Computed values

1. Ba3Co intermetallic (Cmmm, no. 65): r2SCAN+rVV10 DOS within ~0.2 eV of E_F 0.929 states/eV per atom, mean Fermi velocity ⟨v_F⟩ 2.769 10⁵ m/s
2. Sr2ZrTaO6 (strontium zirconium tantalum oxide) (Fm-3m, no. 225): DFT-PBEsol bulk elastic modulus 180 GPa
3. ordered ZnS0.5Se0.5 (Cm, no. 8), +1% uniaxial strain parallel to [100]: HSE06@PBE computed smallest valence-to-conduction band gap at the same k-point 2.666 eV
4. CuS2O7 (P-1), on the lattice of CdS2O7: DFT-r2SCAN largest single-site spin moment (m_max) 0.743 μ_B
5. Ag2HgSiSSe3 (Cm, no. 8): r2SCAN-L median optical transition energy 4.028 eV
6. LuNiPb intermetallic (P63mc, no. 186), 8 GPa: SCAN DOS within ~0.2 eV of E_F 0.612 states/eV per atom
7. C34H42N6NiS4 (P-1, no. 2): vdW-DF3-opt1 computed smallest valence-to-conduction band gap at the same k-point 0.571 eV
8. Au2InSb (gold indium antimonide) (P-1, no. 2): DFT-r2SCAN volume 22.1 Å³ per atom
9. TaIr2Al5 intermetallic (I4/mmm, no. 139): DFT-HSE06 ΔH_f -0.74 eV atom⁻¹
10. Sc5RuPd4 intermetallic (P4/mmm, no. 123): HISS computed energy gap 0.00 eV
11. MoPt5Cu4 (P4/mmm): DFT (LDA) DOS within ~0.2 eV of E_F 0.785 states/eV per atom
12. Ca4GeTe2S3 (C2), -2.4% uniaxial strain along [100]: GLLB-SC computed energy gap 3.29 eV
13. Mn2IrCo2PdGa2 (P-4m2, no. 115): PET-OMat-S (machine-learned potential) (remark: without LO-TO splitting) highest optical phonon frequency at Γ 263 1/cm
14. Y4CoIrPd intermetallic (P2/m, no. 10): SevenNet-l3i5 (machine-learned potential) volume 23.2 Å³ per atom
15. Ca3TeO6 (R-3, no. 148): MACE-MPA-0 (machine-learned potential) isotropic shear modulus μ (Hill approximation) 59.10 GPa, modulus of elasticity (Hill average) 148.9 GPa, elastic tensor component C11 201.9 GPa, elastic tensor component C12 77.43 GPa, elastic tensor component C13 50.35 GPa, elastic tensor component C33 176.1 GPa
16. KMnSb (potassium manganese antimonide) (P4/nmm, no. 129): SCAN (remark: doubtful) hole effective mass m_h* harmonically averaged over directions 0.412 m_e
17. ordered MgS0.25Se0.5Te0.25 (C222, no. 21), uniaxially strained by +1.6% along [001], zero transverse strain: DFT-HSE06 computed smallest valence-to-conduction band gap at the same k-point 3.229 eV
18. Mn2Fe3Al3 intermetallic (Pmmm, no. 47): DFT-r2SCAN DOS within ~0.2 eV of E_F 0.501 states/eV per atom, spin polarisation near the Fermi level -30.48 %, largest single-site spin moment (m_max) 3.035 μ_B
19. Cu2SiSe3 (Cc), +1.5% biaxial strain in the (100) plane: DFT-PBEsol median optical transition energy 2.881 eV, elastic strain energy 3.917 meV/atom, average in-plane normal stress (+ tensile, − compressive) 2.113 GPa
20. Sc2Co9Ga intermetallic (P4/mmm, no. 123): DFT-PBEsol mass density 8.046 g/cm3, mean nearest-neighbour (NN) spacing 2.516 Å, lattice parameter along the a axis 3.660 Å, lattice constant c 10.63 Å, ⟨d_NN⟩ (Co site, 12-fold coordination) 2.562 Å
21. RuPtP (F-43m): MGGAC DOS within ~0.2 eV of E_F 0.323 states/eV per atom, mean Fermi velocity ⟨v_F⟩ 8.859 10⁵ m/s
22. MoCl6 (molybdenum chloride) (P-31m, no. 162), 1 GPa: mBJ m_e* 1.48 m_e
23. MnGaNO (Pca21, no. 29), constrained to the ZnGaNO lattice: AK13 (remark: doubtful) optical reflectivity at a wavelength of 589 nm 13.16 %, optical extinction coefficient at a wavelength of 589 nm 0.116
24. Cu2MnSiS3Se (Cm), at 7.5 GPa: DFT-HSE06 largest single-site spin moment (m_max) 4.421 μ_B